According to r2SCAN+rVV10, a shorted capacitor of wurtzite Al0.86B0.14N (0001) between Al(111) electrodes (8 cation planes thick, ordered alloy with zigzag chains of the rarer cation, fcc Al strained to fit the film, abrupt single-domain model, planes counted from the interface that the polarization points away from) (remark: not checked against measurements; the electrode is strained by up to 5.2%; an electrode reconstructed) has a DOS(EF) of cation plane 7 of 0.0037 per eV per cation and a DOS(EF) of cation plane 8 of 0.028 per eV per cation. According to r2SCAN+rVV10, a wurtzite ZnO(0001) film sandwiched between Zr-terminated ZrN(111) electrodes under short-circuit conditions (8 cation planes thick, rock-salt ZrN strained to fit the film, single domain, planes counted from the interface that the polarization points away from) (remark: not checked against measurements; an interface reacted) has a DOS(EF) of cation plane 7 of 0.041 per eV per cation and a DOS(EF) of cation plane 8 of 0.15 per eV per cation. At the r2SCAN+rVV10 level, the short-circuited W(110)/Pca2_1-ZrO2(001)/W(110) heterostructure (8 cation planes thick, bcc W strained to fit the film, abrupt single-domain model, polarization counted from cubic fluorite, with 1 O removed for each outermost cation at its top interface, polarized away from the top interface, planes counted from the interface that the polarization points away from) (remark: not checked against measurements) shows a DOS(EF) of cation plane 7 of 0.0065 per eV per cation and a DOS(EF) of cation plane 8 of 0.17 per eV per cation.